Task: estimate the PBEsol with spin–orbit coupling result for IrPtBa<sub>2</sub>N<sub>2</sub> (space group Pmmm, no. 47).
Answer: phonon energy ħω below which 50% of the resistivity ρ(77 K) arises 11 meV